Computed values

* a-Ga2O3, O atom (bonded to 3 Ga; 3.21 Å from the defect) at interstitial H (charge -1; as a hydroxyl; nearest metals Ga at 2.3 Å, Ga at 2.5 Å, Ga at 2.7 Å, Ga at 2.8 Å and Ga at 3.0 Å): r2SCAN (remark: such values missed their lab check; a learned potential made the glass; metals trap two of the electrons; includes a lasting rearrangement of the glass) electric quadrupole coupling constant C_Q of the O-17 nucleus 3.72 MHz, electric field gradient asymmetry parameter 0.50
* C [Fd-3m], Y at a substitutional site, overall spin moment 0 μB when the defect charge is +1, 1 μB when it is 0: HISS (remark: the spin is unsure; may be a broken-symmetry spin state; such values missed their lab check) vertical emission energy for radiative electron capture at charge state +1 4.26 eV, E_abs for electron photoemission to the conduction band from q = 0 (vertical) 4.51 eV, vertical emission energy for radiative capture of a hole by the defect in charge state 0 1.51 eV, E_abs for hole photoemission to the valence band from q = +1 (vertical) 1.75 eV
* underdense amorphous InGaZnO4 of density 5.53 g/cm³, In atom (bonded to 5 O; to 6 O without the defect; 3.74 Å from the defect) at interstitial H (charge +1; as a hydroxyl; nearest metals In at 2.5 Å, In at 2.6 Å, Ga at 2.9 Å, In at 3.2 Å and In at 3.5 Å): r2SCAN (remark: not checked against measurements; a learned potential made the glass; without the cell's charged background, about 0.2 eV higher per unit of positive charge; with the core hole its sign may differ) initial-state ΔBE(In 1s) vs. the In mean in the defect-free film 0.40 eV, initial-state In 1s core-level binding energy shift relative to the same atom in the defect-free structure 0.26 eV
* TiN(001)/m-ZrO2(010)/TiN(001) stack with 5.5 extra O atoms per nm², interstitial C (1.3 Å outside the electrode's outer plane; nearest its centre are C at 0.0 Å, O at 1.3 Å and O at 1.3 Å) in a stack: PBEsol on r²SCAN geometries (remark: atoms' shifts narrowly missed their lab check; one small model of the interface) initial-state contribution to the defect-induced Ti 2p binding-energy shift ΔE_B of an individual atom 2.7 Å from the defect center (algebraically higher of 2 distinct shifts at that distance) -0.31 eV, initial-state O 1s BE with the defect minus that without it, for one atom 2.8 Å from the defect center -0.09 eV, initial-state Ti 2p BE with the defect minus that without it, for one atom 2.9 Å from the defect center -0.30 eV, initial-state Zr 3d BE with the defect minus that without it, for one atom 2.9 Å from the defect center 0.13 eV, initial-state N 1s BE with the defect minus that without it, for one atom 3.2 Å from the defect center -0.13 eV, initial-state Zr 3d BE with the defect minus that without it, for one atom 3.3 Å from the defect center 0.37 eV
* clean platinum (111) surface, ordered monolayer of the amine C12H27N (R-NH2 → RNH2*, R = dodecyl), 5 molecules/nm², 1 per cell: rev-vdW-DF2 (remark: this kind of calculation missed its lab check; such tilts were far too large) off-normal tilt of the molecular chains 33 °
* amorphous oxide of In and Ga in the atomic ratio 3:1, O atom (bonded to 3 In at 2.01 to 2.14 Å) (the higher in coupling of 2 such), defect-free, melt-quenched sample 7: HSE06 on r²SCAN geometries (remark: such values missed their lab check; a learned potential made the glass) electric quadrupole coupling constant C_Q of the O-17 nucleus 5.53 MHz
* tetragonal (P42/nmc) ZrO2 with Al on 3.12% of the cation sites and H on 1.56% of the anion sites, stress-free, one quasi-random Zr31AlO63H cell: r²SCAN+rVV10 volume per cation site 33.36 Å³
* P substituting for Si, plus added H, near the SiO2/Si(001) interface in structural model 3, 7.7 angstroms inside the silicon from interface 1: HISS (remark: one site in one model; shallow levels aren't counted; the passivant doesn't stay bonded at the defect; its depth differs with its charge) ground-state charge state in the p-type limit (E_F at the Si VBM) 2 e, stable charge state at the Si CBM 0.00 e
* Ti2CN [I4_1/amd], Cr diffusion via vacancies, ordered alloy, substitutional on the Ti site, paired with a Ti vacancy: PBEsol on r²SCAN geometries (remark: the same calculation in r2SCAN missed its lab check; diffusion in real samples may be far faster) Q with thermal equilibrium vacancies (relative to bulk Ti) 10.06 eV
* ZnO, complex of S incorporated on the O sublattice and N incorporated on the O sublattice, charge +2, spin 1/2, about C1 symmetry, nucleus: O with 4 Zn at 1.95 to 2.00 Å, 3.85 Å from the atom with the most spin: r²SCAN on HSE06 geometries (remark: in a test radical the isotropic part was over 25% off the all-electron value) a_iso(¹⁷O) -15.9 MHz, uniaxial hyperfine constant b of the oxygen-17 nucleus (A∥ = a + 2b) -7.86 MHz
* reaction SiH2Cl2* → SiH2Cl* + Cl* on Si-terminated IrSi(011) (axes b < a < c) precovered with 2.5 CH2CHCH2 per nm², slab cell with a surface area of 1.57 nm²: rev-vdW-DF2 (remark: this method missed its lab check on clean surfaces' barriers; DFT didn't follow the whole path) transition-state energy relative to the adsorbed reactant 0.43 eV, reverse activation energy relative to the separately adsorbed products 1.97 eV, apparent activation barrier, referenced to the gas-phase reactant 0.06 eV
* first transition state in the aqueous oxidation of the Si-Si bond of SiF3-SiF3 (a cluster model of silicon) by peracetic acid, 3 further explicit waters, etchant at 1 mol/L, multistep oxidation; at this point: Si-O forms: B3LYP-D4/C-PCM r(Si–Si_leaving) 2.302 Å, unsigned wavenumber of the imaginary mode 124 cm-1